| Formula | Symmetry | Method | Remark | Energy above competing phases [meV/atom] |
|---|---|---|---|---|
| CsBiSb | C2/m | r2SCAN+rVV10 | with spin-orbit coupling | 76 |